Relaxed structures from a DFT study of the C vacancy at the C core of the Frank partial of vacancy type in SiC (P63mc)

They can include metastable forms and reference structures, such as a clean host or a free molecule. Learned potentials proposed many of the starting structures, and made any amorphous part.

The defect in the dipole's cell (C359Si360), relaxed in r2SCAN:
719
Lattice="15.9459 -19.0004 0.0069 16.0182 19.0004 0.1043 0 0 12.3107" pbc="T T T"
C 15.936 -9.074 0.033
Si 19.473 -8.435 0.05
C 14.198 -6.49 0.05
C 10.731 -3.738 0.041
C 21.253 -8.997 0.052
C 19.483 -6.547 0.071
Si 15.984 -5.93 0.067
Si 21.237 -5.867 0.074
C 16.035 -4.06 0.1
C 21.255 -4 0.093
Si 17.798 -3.438 0.106
Si 12.566 -3.341 0.085
C 17.878 -1.565 0.144
C 12.753 -1.521 0.133
Si 21.36 -0.914 0.148
C 9.006 2.878 0.101
Si 10.762 3.759 0.137
Si 21.246 3.992 0.144
Si 16.029 4.054 0.144
C 10.691 5.606 0.105
Si 7.113 5.745 0.064
C 16.008 5.929 0.118
C 21.274 5.854 0.107
Si 12.462 6.375 0.11
Si 17.769 6.573 0.113
C 7.126 7.651 0.062
C 12.468 8.252 0.091
C 17.768 8.466 0.093
Si 10.659 8.678 0.082
Si 15.992 9.079 0.091
C 10.663 10.559 0.064
Si 11.049 -0.885 0.207
Si 16.137 -0.939 0.151
C 11.168 0.917 0.201
C 16.123 0.928 0.185
Si 9.42 1.1 0.178
Si 14.385 1.545 0.194
Si 19.537 1.551 0.216
C 14.289 3.406 0.15
C 19.49 3.422 0.15
C 21.274 0.916 0.299
Si 6.424 0.313 1.331
C 25.258 0.461 1.346
C 8.023 -3.269 1.449
Si 4.483 -2.284 1.444
C 4.541 -0.338 1.387
Si 0.792 0.326 1.439
C 16.78 -16.751 1.48
C 18.615 -14.198 1.528
C 13.23 -14.037 1.506
Si 15.029 -13.487 1.519
C 15.041 -11.57 1.546
C 9.729 -11.097 1.522
Si 13.285 -10.822 1.54
C 7.946 -8.382 1.509
Si 11.515 -8.148 1.542
C 6.174 -5.656 1.489
Si 7.978 -5.194 1.487
C 2.644 -2.889 1.461
Si 24.23 -1.104 1.538
C 30.894 -0.305 1.546
Si 27.185 0.531 1.482
C 6.337 2.322 1.483
Si 2.661 2.881 1.482
Si 20.402 -13.515 1.553
C 20.4 -11.587 1.576
Si 18.606 -10.995 1.565
C 18.599 -9.096 1.582
C 13.266 -8.932 1.557
C 23.925 -8.752 1.6
Si 16.83 -8.457 1.578
Si 22.119 -8.308 1.596
C 16.846 -6.568 1.603
C 22.12 -6.44 1.609
C 11.522 -6.269 1.559
Si 18.611 -5.937 1.613
Si 13.34 -5.832 1.591
Si 23.867 -5.713 1.6
C 18.649 -4.064 1.639
C 13.4 -3.983 1.633
C 23.846 -3.892 1.597
Si 15.184 -3.419 1.644
Si 20.398 -3.405 1.64
Si 9.874 -3.021 1.579
Si 25.499 -2.978 1.593
C 29.112 -2.934 1.57
C 27.363 2.521 1.566
Si 29.185 3.027 1.581
Si 8.022 3.293 1.629
Si 23.875 3.802 1.577
C 8.03 5.205 1.608
C 23.93 5.649 1.591
Si 25.752 6.005 1.605
Si 9.772 6.088 1.638
Si 20.413 6.512 1.643
C 9.796 7.973 1.622
Si 7.982 8.369 1.603
C 15.121 8.42 1.632
C 20.417 8.395 1.625
Si 23.994 8.728 1.613
Si 13.327 8.937 1.629
Si 18.656 9.082 1.628
C 13.319 10.838 1.608
C 18.645 10.983 1.612
Si 11.511 11.295 1.601
Si 22.208 11.429 1.61
Si 16.861 11.637 1.607
C 11.497 13.211 1.589
C 16.848 13.561 1.589
Si 13.219 14.087 1.583
Si 18.649 14.185 1.586
Si 14.975 16.756 1.562
C 15.281 -1.555 1.689
C 20.493 -1.544 1.681
C 10.131 -1.257 1.683
Si 13.547 -0.928 1.709
Si 18.733 -0.938 1.689
C 13.547 0.918 1.746
C 18.693 0.928 1.745
Si 16.954 1.56 1.723
C 11.667 3.305 1.694
C 16.892 3.437 1.687
C 22.09 3.361 1.687
Si 13.402 3.98 1.686
Si 18.638 4.056 1.685
C 13.365 5.832 1.654
C 18.639 5.933 1.655
Si 15.121 6.532 1.653
Si 11.795 1.486 1.788
Si 22.165 1.516 1.877
Si 24.477 1.276 2.831
C 7.276 -0.302 2.87
Si 3.565 0.311 2.946
C 14.038 -16.691 3.012
Si 15.87 -16.097 3.023
Si 12.38 -13.297 3.049
Si 8.847 -7.844 3.047
C 8.833 -5.945 3.033
Si 5.332 -4.919 3.022
C 5.382 -2.956 2.995
Si 7.239 -2.422 2.969
C 1.718 -0.321 2.969
C 28.059 -0.27 3.044
C 3.581 2.242 3.015
Si 5.392 2.92 3.045
C 15.911 -14.172 3.054
Si 17.71 -13.554 3.07
C 17.716 -11.636 3.097
C 12.382 -11.384 3.074
Si 15.941 -10.969 3.091
Si 21.265 -10.888 3.123
Si 10.636 -10.567 3.064
C 15.936 -9.074 3.11
C 21.254 -9 3.13
C 10.6 -8.677 3.075
Si 14.178 -8.366 3.103
Si 19.474 -8.436 3.127
Si 24.799 -8.045 3.14
C 14.197 -6.489 3.127
C 19.483 -6.548 3.148
C 24.801 -6.173 3.138
Si 15.983 -5.93 3.144
Si 10.664 -5.577 3.101
Si 26.523 -5.271 3.134
Si 22.993 -3.317 3.135
C 26.495 -3.34 3.128
Si 28.159 -2.335 3.103
C 23.157 -1.421 3.109
Si 29.959 0.356 3.08
C 24.696 3.094 3.095
Si 26.541 3.326 3.115
C 5.378 4.875 3.087
C 26.599 5.248 3.14
Si 7.118 5.735 3.141
Si 23.073 6.333 3.141
C 7.127 7.645 3.139
C 10.663 10.557 3.141
C 21.307 10.855 3.149
C 15.975 10.981 3.148
Si 14.175 11.551 3.142
Si 19.545 11.598 3.146
C 14.149 13.493 3.125
C 19.542 13.525 3.129
Si 15.932 14.19 3.123
C 15.906 16.119 3.104
Si 17.732 16.754 3.097
Si 21.238 -5.867 3.151
C 16.033 -4.06 3.178
C 21.256 -4.001 3.17
C 10.713 -3.724 3.153
Si 17.795 -3.438 3.184
Si 12.545 -3.333 3.177
C 17.873 -1.564 3.222
Si 10.935 -0.889 3.247
Si 16.13 -0.937 3.23
Si 21.36 -0.914 3.225
C 8.907 2.767 3.176
C 14.286 3.402 3.226
C 19.491 3.423 3.228
Si 10.689 3.699 3.212
Si 21.246 3.992 3.221
Si 16.025 4.053 3.221
C 10.669 5.575 3.181
C 16.006 5.927 3.195
C 21.274 5.854 3.184
Si 12.445 6.359 3.187
Si 17.767 6.572 3.19
C 12.464 8.242 3.169
C 23.076 8.208 3.15
C 17.767 8.465 3.169
Si 10.657 8.674 3.16
Si 21.322 8.963 3.159
Si 15.99 9.077 3.167
C 12.678 -1.508 3.254
C 10.855 0.89 3.291
C 16.114 0.929 3.259
Si 14.372 1.541 3.267
Si 19.537 1.552 3.293
Si 8.915 0.81 3.438
C 21.275 0.916 3.377
Si 6.255 0.266 4.401
C 25.259 0.461 4.423
C 8.005 -3.31 4.52
C 2.627 -2.899 4.536
Si 4.454 -2.297 4.524
C 4.443 -0.35 4.483
Si 0.785 0.325 4.518
C 16.777 -16.752 4.558
C 18.614 -14.198 4.606
C 13.231 -14.038 4.583
Si 15.029 -13.488 4.597
Si 20.401 -13.515 4.633
C 15.041 -11.57 4.624
C 9.729 -11.097 4.6
Si 18.606 -10.996 4.643
Si 13.285 -10.823 4.617
C 13.266 -8.932 4.635
C 7.945 -8.383 4.586
Si 11.515 -8.149 4.621
C 11.523 -6.27 4.64
C 6.168 -5.666 4.567
Si 7.973 -5.217 4.554
C 29.11 -2.935 4.647
Si 24.23 -1.104 4.615
C 30.89 -0.306 4.624
Si 27.185 0.531 4.56
C 6.303 2.29 4.597
C 27.363 2.521 4.644
Si 2.657 2.88 4.563
Si 14.972 16.755 4.639
C 20.399 -11.587 4.654
C 18.599 -9.097 4.66
C 23.925 -8.754 4.677
Si 16.83 -8.457 4.655
Si 22.12 -8.309 4.673
C 16.846 -6.568 4.679
C 22.12 -6.44 4.687
Si 18.612 -5.938 4.689
Si 13.341 -5.832 4.668
Si 23.867 -5.713 4.677
C 18.649 -4.064 4.716
C 13.4 -3.984 4.711
C 23.847 -3.893 4.674
Si 15.182 -3.417 4.721
Si 20.399 -3.405 4.717
Si 9.828 -3.025 4.695
Si 25.5 -2.978 4.67
Si 29.185 3.027 4.659
Si 8.011 3.27 4.704
Si 23.876 3.802 4.655
C 8.027 5.194 4.69
C 23.931 5.649 4.668
C 13.36 5.828 4.729
C 18.638 5.933 4.732
Si 25.752 6.005 4.682
Si 9.77 6.082 4.714
Si 15.117 6.53 4.728
Si 20.413 6.512 4.72
C 9.796 7.969 4.699
Si 7.982 8.367 4.679
C 15.12 8.418 4.709
C 20.417 8.395 4.701
Si 23.994 8.727 4.691
Si 13.326 8.935 4.704
Si 18.655 9.081 4.703
C 13.319 10.836 4.684
C 18.644 10.981 4.686
Si 11.511 11.294 4.678
Si 22.204 11.423 4.686
Si 16.859 11.634 4.683
C 11.497 13.211 4.667
C 16.843 13.557 4.665
Si 13.218 14.086 4.66
Si 18.641 14.178 4.663
C 15.271 -1.552 4.765
C 20.492 -1.544 4.757
Si 13.534 -0.922 4.781
Si 18.732 -0.937 4.764
C 13.504 0.922 4.79
C 18.692 0.928 4.819
Si 11.73 1.475 4.817
Si 16.952 1.561 4.793
C 11.649 3.297 4.754
C 16.892 3.438 4.761
C 22.091 3.361 4.764
Si 13.388 3.974 4.753
Si 18.638 4.056 4.761
C 9.944 -1.201 4.875
Si 22.167 1.516 4.954
C 8.739 -0.117 5.183
C 7.261 -0.569 5.739
Si 24.478 1.276 5.908
Si 7.171 -2.514 6.012
Si 3.537 0.308 6.036
C 14.037 -16.692 6.09
Si 15.869 -16.097 6.103
C 15.91 -14.172 6.132
Si 17.709 -13.554 6.148
Si 12.379 -13.297 6.127
Si 10.636 -10.569 6.142
Si 8.847 -7.847 6.125
C 8.834 -5.947 6.109
Si 5.311 -4.947 6.099
C 5.339 -3.007 6.069
C 1.702 -0.324 6.056
C 28.058 -0.27 6.122
C 3.568 2.241 6.101
Si 5.381 2.92 6.13
C 17.716 -11.636 6.175
C 12.382 -11.384 6.152
Si 15.941 -10.969 6.168
Si 21.264 -10.887 6.2
C 15.936 -9.075 6.188
C 21.254 -8.999 6.208
C 10.6 -8.678 6.153
Si 14.179 -8.367 6.18
Si 19.474 -8.436 6.204
Si 24.799 -8.045 6.217
C 14.199 -6.49 6.204
C 19.484 -6.548 6.225
C 24.801 -6.173 6.216
Si 15.984 -5.93 6.221
Si 21.238 -5.867 6.228
Si 10.665 -5.576 6.179
Si 26.522 -5.271 6.212
C 21.256 -4.001 6.247
C 10.716 -3.716 6.231
Si 22.994 -3.318 6.212
C 26.495 -3.34 6.206
Si 28.159 -2.335 6.181
C 23.158 -1.421 6.186
Si 29.958 0.355 6.16
C 24.695 3.094 6.173
Si 26.541 3.325 6.193
C 5.373 4.877 6.168
C 26.599 5.248 6.217
Si 7.115 5.737 6.217
Si 23.073 6.332 6.219
C 7.126 7.646 6.215
C 12.467 8.247 6.247
C 23.076 8.207 6.228
C 17.767 8.465 6.245
Si 10.658 8.675 6.235
Si 21.321 8.96 6.237
Si 15.99 9.077 6.243
C 10.663 10.558 6.218
C 21.305 10.851 6.227
C 15.975 10.98 6.225
Si 14.174 11.55 6.219
Si 19.538 11.589 6.224
C 14.148 13.492 6.202
C 19.527 13.507 6.206
Si 15.929 14.187 6.2
C 15.901 16.116 6.182
Si 17.724 16.751 6.177
C 16.035 -4.06 6.253
Si 17.797 -3.438 6.26
Si 12.553 -3.34 6.255
C 17.873 -1.564 6.296
C 12.689 -1.514 6.331
Si 16.13 -0.936 6.301
Si 21.361 -0.913 6.301
C 16.105 0.93 6.322
Si 14.359 1.545 6.322
C 8.974 2.849 6.27
C 14.282 3.405 6.294
C 19.491 3.423 6.303
Si 10.72 3.732 6.289
Si 21.247 3.992 6.298
Si 16.024 4.053 6.293
C 10.684 5.593 6.26
C 16.005 5.928 6.27
C 21.274 5.854 6.261
Si 12.452 6.368 6.264
Si 17.767 6.571 6.266
Si 10.975 -0.878 6.373
C 11.029 0.91 6.426
Si 19.54 1.552 6.366
C 21.276 0.917 6.452
Si 9.214 1.011 6.559
Si 6.349 0.227 7.418
C 4.486 -0.355 7.531
C 25.257 0.461 7.502
C 16.774 -16.752 7.64
C 6.165 -5.672 7.643
Si 7.972 -5.223 7.632
C 7.998 -3.318 7.587
C 2.625 -2.901 7.614
Si 4.454 -2.306 7.596
Si 0.78 0.324 7.601
Si 27.184 0.531 7.638
Si 2.653 2.881 7.643
C 18.612 -14.198 7.686
C 13.23 -14.038 7.661
Si 15.028 -13.488 7.675
Si 20.4 -13.513 7.711
C 15.04 -11.57 7.702
C 20.399 -11.586 7.733
C 9.729 -11.099 7.677
Si 18.606 -10.995 7.721
Si 13.284 -10.823 7.695
C 18.599 -9.096 7.737
C 13.266 -8.932 7.712
Si 16.83 -8.457 7.733
C 7.945 -8.384 7.664
Si 11.515 -8.149 7.698
C 11.524 -6.269 7.716
Si 13.344 -5.835 7.745
Si 25.499 -2.978 7.748
C 29.11 -2.935 7.726
Si 24.23 -1.104 7.693
C 30.888 -0.307 7.705
C 6.339 2.288 7.652
C 27.363 2.521 7.722
Si 29.184 3.026 7.738
Si 23.875 3.801 7.733
C 23.93 5.648 7.746
C 11.497 13.211 7.745
C 16.841 13.556 7.743
Si 13.218 14.086 7.738
Si 18.638 14.174 7.74
Si 14.971 16.754 7.718
C 23.925 -8.751 7.755
Si 22.119 -8.307 7.751
C 16.848 -6.569 7.756
C 22.12 -6.439 7.765
Si 18.613 -5.938 7.766
Si 23.867 -5.713 7.755
C 18.651 -4.065 7.791
C 13.405 -3.986 7.787
C 23.846 -3.892 7.752
Si 15.188 -3.42 7.797
Si 20.4 -3.405 7.793
Si 9.821 -3.015 7.769
C 15.283 -1.555 7.84
C 20.496 -1.544 7.832
Si 18.737 -0.937 7.837
Si 8.029 3.305 7.78
C 11.677 3.319 7.838
C 16.893 3.439 7.834
C 22.089 3.361 7.842
Si 13.408 3.988 7.832
Si 18.639 4.057 7.836
C 8.025 5.214 7.771
C 13.37 5.839 7.807
C 18.639 5.933 7.809
Si 25.752 6.004 7.76
Si 9.774 6.093 7.791
Si 15.124 6.535 7.806
Si 20.413 6.511 7.797
C 9.796 7.976 7.777
Si 7.981 8.37 7.757
C 15.123 8.422 7.787
C 20.417 8.394 7.779
Si 23.994 8.727 7.769
Si 13.329 8.939 7.781
Si 18.655 9.079 7.781
C 13.319 10.839 7.762
C 18.642 10.978 7.766
Si 11.511 11.295 7.755
Si 22.203 11.419 7.765
Si 16.858 11.633 7.761
Si 13.555 -0.919 7.859
C 13.571 0.924 7.884
C 18.694 0.928 7.89
Si 11.834 1.505 7.923
Si 16.956 1.562 7.861
C 9.95 -1.182 7.954
Si 22.164 1.516 8.032
C 8.768 -0.08 8.216
C 7.286 -0.557 8.806
Si 24.476 1.276 8.987
C 5.348 -3.001 9.144
Si 7.184 -2.511 9.084
C 1.72 -0.323 9.129
Si 3.568 0.307 9.101
C 14.036 -16.692 9.169
Si 15.868 -16.097 9.181
C 15.909 -14.172 9.21
Si 17.708 -13.554 9.226
Si 12.379 -13.297 9.204
C 12.382 -11.384 9.229
Si 15.941 -10.969 9.246
Si 10.635 -10.569 9.219
C 10.599 -8.68 9.229
Si 8.848 -7.846 9.204
C 8.836 -5.946 9.188
Si 5.315 -4.945 9.175
C 28.058 -0.27 9.201
Si 29.958 0.356 9.239
C 3.582 2.24 9.172
Si 5.398 2.911 9.195
C 5.378 4.874 9.241
C 17.715 -11.636 9.253
Si 21.262 -10.883 9.278
C 15.937 -9.075 9.265
C 21.253 -8.996 9.285
Si 14.18 -8.368 9.257
Si 19.473 -8.434 9.282
Si 24.798 -8.043 9.295
C 14.202 -6.492 9.28
C 19.483 -6.547 9.303
C 24.801 -6.172 9.293
Si 15.986 -5.932 9.297
Si 21.237 -5.866 9.306
Si 10.667 -5.574 9.254
Si 26.523 -5.27 9.29
C 16.04 -4.063 9.328
C 21.255 -4 9.325
C 10.718 -3.709 9.298
Si 17.802 -3.439 9.336
Si 12.558 -3.339 9.329
Si 22.993 -3.317 9.29
C 26.495 -3.34 9.284
Si 28.159 -2.335 9.26
C 23.157 -1.42 9.264
C 8.992 2.868 9.343
C 24.695 3.094 9.251
Si 26.541 3.326 9.271
C 26.599 5.248 9.295
C 10.688 5.606 9.338
Si 7.112 5.747 9.295
C 16.011 5.931 9.349
C 21.273 5.854 9.339
Si 23.072 6.332 9.297
Si 12.459 6.375 9.342
Si 17.771 6.573 9.345
C 7.125 7.652 9.295
C 23.076 8.207 9.306
C 12.468 8.252 9.325
C 17.769 8.466 9.325
Si 10.659 8.679 9.314
Si 21.321 8.96 9.315
Si 15.992 9.079 9.322
C 10.663 10.56 9.296
C 21.305 10.851 9.306
C 15.975 10.982 9.304
Si 14.175 11.551 9.298
Si 19.539 11.589 9.302
C 14.148 13.493 9.28
C 19.53 13.51 9.283
Si 15.93 14.188 9.279
C 15.904 16.118 9.261
Si 17.729 16.752 9.255
C 17.887 -1.566 9.371
C 12.703 -1.513 9.401
Si 16.15 -0.937 9.374
Si 21.36 -0.914 9.379
C 16.142 0.929 9.402
Si 14.414 1.552 9.402
Si 19.534 1.551 9.445
C 14.298 3.411 9.373
C 19.488 3.423 9.382
Si 10.74 3.752 9.366
Si 21.245 3.992 9.376
Si 16.035 4.058 9.372
Si 10.995 -0.87 9.452
C 11.065 0.922 9.493
C 21.272 0.916 9.53
Si 9.251 1.038 9.601
Si 6.366 0.239 10.507
C 4.506 -0.351 10.609
C 25.257 0.461 10.579
C 16.78 -16.751 10.715
C 13.23 -14.037 10.739
C 7.946 -8.381 10.742
C 6.168 -5.667 10.721
Si 7.974 -5.217 10.712
C 8.006 -3.308 10.666
C 2.635 -2.897 10.692
Si 4.467 -2.302 10.674
Si 0.795 0.326 10.677
Si 27.184 0.531 10.716
C 6.35 2.294 10.726
Si 2.66 2.88 10.717
C 18.614 -14.198 10.761
Si 15.028 -13.487 10.753
Si 20.401 -13.512 10.785
C 15.041 -11.57 10.779
C 20.399 -11.585 10.808
C 9.729 -11.098 10.755
Si 18.605 -10.994 10.798
Si 13.285 -10.823 10.773
C 18.598 -9.096 10.815
C 13.267 -8.933 10.789
C 23.925 -8.75 10.833
Si 16.83 -8.457 10.811
Si 22.118 -8.306 10.829
Si 11.516 -8.152 10.773
C 16.846 -6.568 10.835
C 22.119 -6.438 10.843
C 11.527 -6.276 10.786
Si 18.612 -5.937 10.845
Si 13.345 -5.837 10.82
Si 23.867 -5.712 10.833
C 23.846 -3.892 10.83
Si 9.831 -3.019 10.842
Si 25.499 -2.977 10.826
C 29.112 -2.934 10.804
Si 24.229 -1.104 10.771
C 30.896 -0.305 10.782
C 27.362 2.521 10.8
Si 29.184 3.027 10.815
Si 8.029 3.313 10.844
Si 23.874 3.802 10.81
C 8.027 5.217 10.848
C 23.93 5.648 10.824
Si 25.751 6.005 10.838
Si 7.981 8.373 10.836
Si 23.994 8.728 10.847
C 13.32 10.84 10.84
C 18.643 10.98 10.845
Si 11.511 11.296 10.834
Si 22.204 11.422 10.843
Si 16.86 11.636 10.84
C 11.497 13.212 10.823
C 16.844 13.558 10.822
Si 13.219 14.087 10.816
Si 18.643 14.178 10.819
Si 14.975 16.756 10.797
C 18.65 -4.064 10.872
C 13.412 -3.991 10.857
Si 15.194 -3.421 10.871
Si 20.399 -3.405 10.873
C 15.308 -1.558 10.907
C 20.494 -1.544 10.913
Si 13.589 -0.92 10.922
Si 18.735 -0.938 10.92
C 13.617 0.924 10.945
C 11.693 3.331 10.911
C 16.892 3.438 10.918
C 22.088 3.361 10.92
Si 13.423 3.996 10.91
Si 18.639 4.056 10.917
C 13.376 5.845 10.885
C 18.639 5.933 10.888
Si 9.777 6.097 10.869
Si 15.129 6.539 10.884
Si 20.413 6.512 10.877
C 9.796 7.978 10.856
C 15.125 8.424 10.865
C 20.418 8.395 10.859
Si 13.33 8.941 10.86
Si 18.656 9.081 10.861
C 9.964 -1.181 11.02
C 18.695 0.927 10.976
Si 11.903 1.525 10.967
Si 16.957 1.56 10.952
Si 22.163 1.515 11.109
C 8.796 -0.104 11.285
C 7.317 -0.531 11.909
Si 24.476 1.276 12.064
C 14.038 -16.691 12.245
C 5.363 -2.988 12.223
Si 7.204 -2.493 12.174
C 1.734 -0.32 12.209
Si 3.592 0.311 12.184
C 3.586 2.243 12.247
Si 15.87 -16.097 12.257
C 15.911 -14.172 12.287
Si 17.709 -13.554 12.302
Si 12.379 -13.296 12.282
C 17.716 -11.636 12.33
C 12.382 -11.383 12.307
Si 15.941 -10.969 12.324
Si 10.635 -10.567 12.297
C 10.6 -8.676 12.307
Si 14.179 -8.367 12.336
Si 8.846 -7.841 12.283
C 8.833 -5.938 12.269
Si 10.671 -5.584 12.322
Si 5.322 -4.934 12.254
Si 28.159 -2.334 12.337
C 23.157 -1.421 12.343
C 28.059 -0.27 12.278
Si 29.96 0.356 12.315
Si 5.395 2.924 12.268
C 24.695 3.094 12.328
Si 26.54 3.326 12.348
C 5.377 4.88 12.315
C 15.91 16.12 12.339
Si 17.738 16.756 12.334
Si 21.263 -10.885 12.355
Si 24.799 -8.044 12.373
C 24.801 -6.172 12.371
Si 26.523 -5.27 12.368
Si 22.993 -3.317 12.369
C 26.495 -3.34 12.362
C 26.598 5.248 12.373
Si 23.073 6.333 12.375
C 23.076 8.208 12.384
Si 21.322 8.963 12.394
C 21.307 10.855 12.385
C 15.976 10.983 12.383
Si 14.176 11.552 12.377
Si 19.542 11.594 12.38
C 14.15 13.494 12.359
C 19.536 13.516 12.362
Si 15.933 14.191 12.357
